According to PET-OMAD-S (machine-learned potential), neutral C at an interstitial site in TiMo6 intermetallic (No. 2) (Ti-rich environment, 28 atoms per supercell) has an E_form of 0.71 eV.

According to LDA, a neutral N monovacancy (site 1 of 3) in gallium aluminum nitride GaAl5N6 (No. 157) (vs. pure elements, 36 atoms/cell) (remark: doubtful: it includes the strain energy of another functional's geometry) has an E_form of 6.78 eV.

At the GGA-PBEsol level, an isolated sheet of HfSeTe (remark: doubtful) shows an average DOS within approximately ±0.4 eV of the Fermi level of 0.193 states/eV per atom.

According to LDA, LaBiPb2 intermetallic (No. 123) has a calculated E_gap of 0.00 eV.

At the GGA-PBEsol level, substitutional Cd in fcc In (substitution level 1/27) shows an average DOS within approximately ±0.4 eV of the Fermi level of 0.449 states/eV per atom.

According to SCAN, PdNiSi (P-62m) has an average DOS within approximately ±0.4 eV of the Fermi level of 0.258 states/eV per atom.

When SiO2 (phase not stated) is measured, the mean surface energy is 0.307 J/m² (silica). At the GGA-PBE level, the (001) surface of stishovite (SiO2) (P42/mnm) (5.4 Å film) (remark: doubtful: it includes the strain energy of another functional's geometry) shows a surface energy of 0.60 J/m2.

According to PBEsol+D3, the copper tin oxide CuSnO2 (No. 99) (remark: doubtful: it includes the strain energy of another functional's geometry) has an enthalpy of formation of -0.82 eV/atom.

Measurements on VCo2Sn (Fm-3m) find a = 5.98 Å (L2_1). According to GGA-PBE, VCo2Sn (Fm-3m) has a unit-cell parameter a of 6.018 angstrom, a density of 8.761 g/cm³, a nearest-neighbor distance averaged over all atoms of 2.606 angstrom and a smallest interatomic separation of 2.606 angstrom.

According to GGA-PBEsol, a neutral Mg monovacancy (site 1 of 2) in ordered Mg0.75Zn0.25O (No. 166) (32 atoms per supercell) (remark: doubtful) has a net μ_spin per cell of 2.002 μB.

According to GGA-PBE, the (11-20) face of AgIn intermetallic (No. 156) (8.2 Å slab) has a surface energy of 0.38 J/m2.

At the GGA-PBE level, CdZnNBr(11-20) (No. 160) (3.5 Å slab) shows a surface energy of 0.25 J/m2.

At the PBE+D3(BJ) level, neutral N at an interstitial site in lithium titanium selenide LiTi3Se6 (No. 164) (30 atoms per supercell) shows a largest atomic shift in the host crystal of 0.720 angstrom.

According to r²SCAN, the (100) face of hafnium niobium nitride HfNb3N4 (No. 44) (7.5 Å slab) (remark: doubtful: it includes the strain energy of another functional's geometry) has a surface energy of 2.66 J/m2.

At the PET-OMAD-S (machine-learned potential) level, ordered In0.25Ga0.75Sb (No. 215) shows a volume per atom of 30.0 Å³/atom.

According to HSE06@PBE, ordered Ge0.5Si0.5O2(100) (No. 65) (12.1 Å slab) has a calculated direct band gap of 4.871 eV.